According to transition-state theory on rev-vdW-DF2//r²SCAN+rVV10 (no better than guessing on published processes), the initial uptake of tricarbonyl(trimethylenemethane)ruthenium after the inhibitor butylphosphonic acid (100 Pa; a full layer wherever it stays) on amorphous WO3 surface (4.1 OH nm⁻²) representing the native oxide on W compared with the amorphous SiO2 surface (4.1 OH nm⁻²) (precursor at 10 Pa) (remark: this method missed its lab check on sticking probabilities; first steps on ideal surfaces, not a film's selectivity; one patch of a glass that a learned potential made; the limits are for a further step that takes 1 s or no time; the reference surface relaxed to a lower form; the slab has a lower form; this approach missed its lab check on selectivity; uptake on SiO2 may be too high; uptake on oxidised W is rough) has a lower-bound log₁₀ uptake-rate ratio, oxidised W/SiO2, at 150 °C of 11.3, a lower-bound log₁₀ uptake-rate ratio, oxidised W/SiO2, at 250 °C of 6.8, a lower-bound log₁₀ uptake-rate ratio, oxidised W/SiO2, at 350 °C of 3.7, a log10 of the oxidized-W/SiO2 uptake rate ratio, upper limit, at 150 °C of 15.2, a log10 of the oxidized-W/SiO2 uptake rate ratio, upper limit, at 250 °C of 12.4 and a log10 of the oxidized-W/SiO2 uptake rate ratio, upper limit, at 350 °C of 10.5.